[DFT (LDA)] ordered Sb₂Se₂.₅S₀.₅, freestanding sheet (remark: doubtful: the cell and its end members may not have kept one structure): energy of mixing from Sb2S3 and Sb2Se3 as such sheets = -3.935 meV/atom